Simulation summary

Compound	Space group	System	Theory	Calculated band gap [eV]
rhombohedral GaHf2Mn3	R-3m, #166	+1% isotropic strain within the (0001) plane	HISS	0.00
BeCdSSe	Pmc21	-	LDA	1.75
NiAs-type IrSn	-	+1.5% biaxial (11-20) strain at constant perpendicular cell length	SOGGA	0.00
NiAlGe	F-43m	at 16 GPa	PBEsol	0.00